First-principles data

| Formula | Space group | System | Functional | Result |
|---|---|---|---|---|
| Te (001) surface | Pm-3m, no. 221 | film thickness 12.8 Å | PET-OMat-S (machine-learned potential) | surface energy σ 0.05 J/m² |
| ZrO2 | Pnma, no. 62 | Pd_Zr defect, 1 in every 8 substituted | DFT-PBE | lattice parameter a 6.328 Å; lattice parameter b 3.993 Å; c-axis lattice parameter 9.821 Å; average distance from the dopant site to its 5 nearest neighbors 1.982 Å; change in average atomic volume -3.883 % |
| InAl4Sb5 | Imm2 | - | hybrid DFT (HSE06) | calculated direct band gap 1.570 eV |
| hexagonal close-packed Ag | - | C_i[0] defect, 36-atom supercell | DFT-PBEsol | largest atomic shift in the host crystal 0.108 Å |